gaseous Ru(CO)(N2)⁻, anion of: carbonyl(dinitrogen)ruthenium
functional: ωB97M-V//ωB97X-D3(BJ)
ground-state spin multiplicity (2S + 1): 2

gaseous Cu(vtms)⁺, rearranged, cation of: (vinyltrimethylsilane)copper
functional: ωB97M-V//ωB97X-D3(BJ)
ground-state spin multiplicity (2S + 1): 1

gaseous Ge(SH), name: (sulfanyl)germanium
functional: ωB97M-V//ωB97X-D3(BJ)
ground-state spin multiplicity (2S + 1): 2

gaseous HfCl3(NH3)⁻, anion of: amminetrichlorohafnium
functional: ωB97M-V//ωB97X-D3(BJ)
ground-state spin multiplicity (2S + 1): 1

gaseous Ru(cyclo[C(CH2CH2)CHCHCHCHCH])(chd), chd: 1,3-cyclohexadiene
functional: ωB97M-V//ωB97X-D3(BJ)
spin multiplicity of the ground state: 2

gaseous MoO2(acac)⁺, cation of: (acetylacetonato)dioxomolybdenum
functional: ωB97M-V//ωB97X-D3(BJ)
ground-state spin multiplicity (2S + 1): 1

gaseous Ru(OH)⁻, anion of: hydroxoruthenium
functional: ωB97M-V//ωB97X-D3(BJ)
remark: a ground state's spin is unsure
ground-state spin multiplicity (2S + 1): 5

gaseous Rh(EtCp)(CO)⁺, cation of: carbonyl(ethylcyclopentadienyl)rhodium
functional: ωB97M-V//ωB97X-D3(BJ)
ground-state spin multiplicity (2S + 1): 2

gaseous NHBr⁺, cation of: bromohydridonitrogen
functional: ωB97M-V//ωB97X-D3(BJ)
remark: a ground state's spin is unsure
ground-state spin multiplicity (2S + 1): 3

gaseous AsHF⁻, anion of: fluorohydridoarsenic
functional: ωB97M-V//ωB97X-D3(BJ)
ground-state spin multiplicity (2S + 1): 1

gaseous SiCl2(NiPr2)⁺, cation of: dichloro(diisopropylamido)silicon
functional: ωB97M-V//ωB97X-D3(BJ)
ground-state spin multiplicity (2S + 1): 1

gaseous Mo(PhEt)(CO)3, PhEt: ethylbenzene
functional: ωB97M-V//PBE0-D3(BJ)
ground-state multiplicity: 1

gaseous Bi(SiH3)⁻, anion of: (silyl)bismuth
functional: ωB97M-V//ωB97X-D3(BJ)
ground-state spin multiplicity (2S + 1): 2

gaseous [V(NMe2)4]2
functional: ωB97M-V//PBE0-D3(BJ)
remark: a ground state's spin is unsure
ground-state multiplicity: 3

gaseous TiI3⁺, cation of: titanium triiodide
functional: ωB97M-V//ωB97X-D3(BJ)
ground-state spin multiplicity (2S + 1): 1

gaseous BFI⁻, anion of: fluoroiodoboron
functional: ωB97M-V//ωB97X-D3(BJ)
ground-state spin multiplicity (2S + 1): 1

gaseous As(CF3)⁻, anion of: (trifluoromethyl)arsenic
functional: ωB97M-V//ωB97X-D3(BJ)
ground-state spin multiplicity (2S + 1): 2

gaseous RuOCl2⁻, anion of: dichlorooxoruthenium
functional: ωB97M-V//ωB97X-D3(BJ)
ground-state spin multiplicity (2S + 1): 2

gaseous Mo(PF3)⁻, anion of: (trifluorophosphine)molybdenum
functional: ωB97M-V//ωB97X-D3(BJ)
remark: a ground state's spin is unsure; spin-contaminated
ground-state spin multiplicity (2S + 1): 4

gaseous YI2⁺, cation of: yttrium diiodide
functional: ωB97M-V//ωB97X-D3(BJ)
ground-state spin multiplicity (2S + 1): 1

gaseous HfEt(NMe2), name: (dimethylamido)(ethyl)hafnium
functional: ωB97M-V//ωB97X-D3(BJ)
remark: the spin-orbit correction may lower a closed shell slightly too much
ground-state spin multiplicity (2S + 1): 1

gaseous HfHF⁻, anion of: fluorohydridohafnium
functional: ωB97M-V//ωB97X-D3(BJ)
ground-state spin multiplicity (2S + 1): 2

gaseous RuEt, name: ethylruthenium
functional: ωB97M-V//ωB97X-D3(BJ)
remark: a species has a lower, rearranged form
ground-state spin multiplicity (2S + 1): 4

gaseous OsI4⁺, cation of: osmium tetraiodide
functional: ωB97M-V//ωB97X-D3(BJ)
remark: the ion may have a lower form
ground-state spin multiplicity (2S + 1): 2